First-principles data

BaSrCaAs2 (Cmc2_1) by r2SCAN => static εr 16.4
wurtzite InN (P63mc), -2.4% uniaxial strain along [11-20], other dimensions held by PBEsol => min. optical phonon freq. at Γ (imag. as negative) 79.49 1/cm
In2AlGaN3As (Cm) by rSCAN => electronic density of states near the Fermi level (within about 0.4 eV) 0.116 states/eV per atom
CsNaCdS2 (P3m1) by PBEsol => calculated Eg^dir 1.139 eV
LiYPtSi (F-43m) by PBEsol on HSE06 bands with spin–orbit coupling => 300 K electron mobility averaged over x, y and z 43.28 cm²/Vs, hole mobility μh at 300 K (averaged over directions) 117.5 cm²/Vs
InAl5P6 (R3) by v2-sregTM => electron effective mass 0.34 mₑ
PbGaAlS4 (P4/nbm) by revTPSS (remark: doubtful: it includes the strain energy of another functional's geometry) => formation enthalpy -0.84 eV atom⁻¹
potassium hexachlorostannate (K2SnCl6) (P-3m1) by r²SCAN+rVV10 => calculated E_gap 2.88 eV